{"compound": "YBr2Cl", "space_group": "P1", "method": "rev-vdW-DF2", "hole eff. mass (directional harmonic avg.) [mₑ]": 1.256}
{"compound": "monoclinic MgBiS2I", "space_group": "C2/m, #12", "method": "DFT-HSE06", "hole eff. mass (directional harmonic avg.) [mₑ]": 0.768, "polycrystalline shear modulus in the Voigt-Reuss-Hill approximation [GPa]": 22.67, "Young's modulus (Voigt–Reuss–Hill average) [GPa]": 55.74, "frequency of the highest optical mode at Γ in the computed cell [cm-1]": 319.7, "ν (Hill average)": 0.230, "v_L (polycrystal) [km/s]": 3.447}
{"compound": "orthorhombic TiSiC2", "space_group": "Pmn21, #31", "method": "BEEF-vdW", "remark": "doubtful", "hole eff. mass (directional harmonic avg.) [mₑ]": 1.501}
{"compound": "ZnSiN2", "space_group": "I-42d", "method": "DFT-PBEsol", "hole eff. mass (directional harmonic avg.) [mₑ]": 1.179, "polycrystalline shear modulus in the Voigt-Reuss-Hill approximation [GPa]": 120.3, "Young's modulus (Voigt–Reuss–Hill average) [GPa]": 303.4, "elastic modulus C11 [GPa]": 314.4, "elastic modulus C12 [GPa]": 149.1}
{"compound": "orthorhombic NaGaSSe", "space_group": "I212121, #24", "method": "DFT-r2SCAN", "hole eff. mass (directional harmonic avg.) [mₑ]": 0.599}
{"compound": "monoclinic Ca2WO5", "space_group": "C2/c, #15", "method": "SOGGA", "hole eff. mass (directional harmonic avg.) [mₑ]": 2.055}
{"compound": "rhombohedral Li4NCl", "space_group": "R-3m, #166", "system": "+1% biaxial strain in (0001), no Poisson relaxation", "method": "DFT (LDA)", "remark": "doubtful", "hole eff. mass (directional harmonic avg.) [mₑ]": 0.957}
{"compound": "Na2Li2SnO4", "space_group": "C2/m", "method": "DFT-HSE06", "remark": "doubtful", "hole eff. mass (directional harmonic avg.) [mₑ]": 1.700}
{"compound": "CdHg2Zn3S6", "space_group": "Pmm2", "method": "TASK", "hole eff. mass (directional harmonic avg.) [mₑ]": 0.401}
{"compound": "tetragonal AgIn4AlSe8", "space_group": "P-42m, #111", "method": "PBEsol+U", "hole eff. mass (directional harmonic avg.) [mₑ]": 0.990}
{"compound": "monoclinic MgGa4O7", "space_group": "C2/c, #15", "method": "DFT-PBEsol", "hole eff. mass (directional harmonic avg.) [mₑ]": 1.319, "polycrystalline shear modulus in the Voigt-Reuss-Hill approximation [GPa]": 43.49, "Young's modulus (Voigt–Reuss–Hill average) [GPa]": 116.3, "ν (Hill average)": 0.338, "v_L (polycrystal) [km/s]": 6.168}
{"compound": "monoclinic Cd2BeZnS2Se2", "space_group": "Pm, #6", "method": "DFT-r2SCAN", "hole eff. mass (directional harmonic avg.) [mₑ]": 0.426, "frequency of the highest optical mode at Γ in the computed cell [cm-1]": 533.2, "ΔH_mix relative to CdZnSSe (Pmn21) and CdBeSSe (Pmn21) [meV per atom]": 5.986}